r²SCAN-D4//ωB97X-D3(BJ) predicts that the product complex of the gas-phase ligand exchange BCl3 + AlH(CH3)2 → BHCl2 + Al(CH3)2Cl (singlet) (remark: not checked against measurements) has a relative enthalpy at 298 K (vs. separated reactants) of -149.5 kJ/mol.
transition-state theory on r²SCAN+rVV10 predicts that bis(ethylbenzene)molybdenum adsorbed on a full inhibitor layer of acetic acid (bound by AcOH → C2H3O2* + ½ H2; 7.4 per nm²) on W(110) (clean surface) (surface cell area 1.48 nm², p = 10 Pa) (remark: not checked against measurements; with estimated vibrations) has a log10 of the fractional coverage of physisorbed or chemisorbed intact molecules in equilibrium with the gas at 250 °C, not counting reactions of -8.1.